| Compound | Space group | Case | Functional | Remark | Result |
|---|---|---|---|---|---|
| clean monoclinic ZrO₂(-111) substrate after SOCl₂ adsorption | - | molecular adsorbate, areal density 0.75 nm⁻² | r2SCAN+rVV10 | not checked against measurements; at best metastable, as a reacted form is lower in r2SCAN+rVV10 | binding energy to the surface (negative if bound) -1.24 eV |
| cubic yttrium sesquioxide | Ia-3, #206 | substitutional N impurity at the O site, charge +2, spin 1/2, about C1 symmetry, nucleus: N with 1 O at 1.38 Å and 3 Y at 2.30 to 2.58 Å, part of the defect and with the most spin | r2SCAN on HSE06 geometries | - | ¹⁴N nuclear quadrupole coupling constant -7.54 MHz; site spin magnetisation (Voronoi-cell integration) 0.693 electrons |
| a-InGaZnO₄ (cooling rate 270 K/ps) | - | O atom (neighbours Zn at 1.98 Å (which has 4 O), Zn at 1.99 Å (5 O), In at 2.04 Å (4 O), Zn at 2.18 Å (4 O); 3.21 Å from the defect) at an O vacancy (charge +2; the missing O was bonded to 2 In and 1 Ga; nearest metals Ga at 1.9 Å, In at 2.4 Å, In at 2.6 Å, Ga at 3.5 Å and Ga at 3.5 Å), 1 eV smearing, energy calibration from the experimental ZnO peak position | r2SCAN with a full core hole | such values missed their lab check; a learned potential made the glass | oxygen K-edge photoabsorption onset (defined by σ reaching 0.25 Mb) 530.45 eV; center of gravity of the O K-edge absorption from 528 to 548 eV 538.53 eV; energy of the 1st of 5 peaks in the oxygen K-edge X-ray absorption spectrum 530.9 eV; energy position of oxygen K-edge XANES peak 2 of 5 534.8 eV; O K-edge absorption peak energy (3rd of 5 peaks) 538.0 eV; O K-edge XANES peak energy (peak 4 of 5) 541.2 eV |
| gaseous SiCl(OEt) | - | name: chloro(ethoxo)silicon | binary-encounter-Bethe (BEB) theory on Hartree-Fock orbitals with an ωB97M-V threshold | not checked against measurements | Maxwellian-averaged ionization rate coefficient at an electron temperature of 2 eV 2.8e-16 m³/s; Maxwellian-averaged ionization rate coefficient at an electron temperature of 3 eV 2.3e-15 m³/s; Maxwellian-averaged ionization rate coefficient at an electron temperature of 5 eV 1.6e-14 m³/s; Maxwellian-averaged ionization rate coefficient at an electron temperature of 10 eV 8.4e-14 m³/s |
| ferroelectric Pca2_1 HfO₂(001) film sandwiched between Mo(110) electrodes under short-circuit conditions | - | abrupt single-domain model, 6 cation planes across the film, bcc Mo lattice-matched to the film by strain, cubic fluorite as the polarization reference | LDA on r2SCAN+rVV10 geometries | not checked against measurements; the film is so thin that its interfaces distort its middle | out-of-plane internal field E_int in the film (positive if parallel to the polarization) 1.5 MV/cm |
| splitting of surface-bound SiHN(C(CH₃)(NCH₃))(CH₃) into surface-bound SiN(C(CH₃)(NCH₃))(CH₃) and one hydrogen adatom on the Ni-terminated (100) face of δ-phase Ni₂Si (unit cell with b < a < c) | - | - | harmonic transition-state theory on rev-vdW-DF2 | this method missed its lab check on barriers; the surface itself rearranges | 200 °C forward rate constant, log10(k/s⁻¹) 12.5; 300 °C forward rate constant, log10(k/s⁻¹) 12.7; 400 °C forward rate constant, log10(k/s⁻¹) 12.9; 300 °C reverse rate constant per site at unit coverages, log10(k/s⁻¹) 12.4 |
| gas-phase dissociative ionization e⁻ + Ge(tBu)Cl3 → Ge(tBu)Cl2 + Cl⁺ + 2 e⁻ | - | - | B2GP-PLYP-D3(BJ)//ωB97X-D3(BJ) | not checked against measurements | thermochemical threshold Eth(0 K) 16.88 eV |
| alpha-aluminum(III) oxide | R-3c, #167 | substitutional Re impurity at the Al site | HSE06 | - | spectral width of the emission at T = 300 K (h⁺ capture, initial q = 0) 0.76 eV |
| Si(110), with one H on each top Si atom | - | etch step (*Si)(*SiH)2SiH + HCl(g) → (*Si)(*SiH)SiHCl + *SiH2 (HCl breaking the Si-Si chain bond), 1.25 nm² cell | r2SCAN+rVV10 | this method missed its lab check on barriers | activation energy from the adsorbed state 1.79 eV; transition-state energy relative to the separated reactants 1.65 eV; reverse barrier 1.52 eV; overall activation barrier ΔE‡ (largest uphill difference between any state and a subsequent one) 1.79 eV |
| Zn/La co-doped SrTiO₃ perovskite (1 Zn replacing Ti and 2 La replacing Sr per 4 f.u.) | - | lowest-energy config. found, stress = 0, SG P1, pseudocubic a ≤ b ≤ c | LDA | not checked against measurements; the cell is polar, so this may be a frozen ferroelectric's response; omits the quantum motion that keeps real SrTiO3 non-polar; includes local shifts around the defects | polarization estimated from nominal ionic charges 11.0 μC cm⁻² |
| β-Si3N4(0001) with 6.0 Si-H and 6.0 NH per nm² | - | band of the N-H stretch of NH bonded to two Si (9 modes per cell), 1.5 nm² per periodic cell | PBEsol | not checked against measurements | absolute IR intensity A per cell (E-field perpendicular to the surface) 48 km/mol |
| initially bare a-HfO₂ with 0.8 HCl adsorbed per nm² | - | 1.20 nm² slab cell | rev-vdW-DF2//r2SCAN+rVV10 | one patch of a glass that a learned potential made | surface-modification-induced change in vacuum level relative to the electrostatic potential at the slab center 0.06 eV |